Simulation summary

transition-state theory on r²SCAN+rVV10 run on bare ruthenium(0001), HfI4 adsorbed on a full inhibitor layer of butylphosphonic acid (bound by BuPO3H2 → PC4H10O3* + ½ H2; 5.7 per nm²), 1.57 nm² surface unit cell, gas-phase pressure of 10 Pa (remark: not checked against measurements; the reference layer relaxed to a lower form; with estimated vibrations) finished: log10 of the equilibrium fractional coverage by the intact molecule, ignoring reactions (250 °C) = -8.8
r2SCAN meta-GGA run on underdense amorphous InGaZnO4 of density 5.24 g/cm³, Zn atom (neighbours O at 1.93, 1.95 and 2.03 Å; H at 1.85 Å; nearest metal In at 2.96 Å; 1.85 Å from the defect) at an O vacancy holding one H (charge +1; as H on metal; the missing O was bonded to 1 In and 2 Zn; nearest metals In at 1.9 Å, Zn at 2.2 Å, Zn at 2.3 Å, Zn at 3.3 Å and In at 4.1 Å) (remark: not checked against measurements; a learned potential made the glass; includes a lasting rearrangement of the glass; without the cell's charged background, about 0.2 eV higher per unit of positive charge; with the core hole its sign may differ) finished: initial-state Zn 1s binding-energy shift (relative to its element's mean in the defect-free film) = 0.50 eV, initial-state Zn 1s binding-energy shift (relative to the same atom without the defect) = 0.61 eV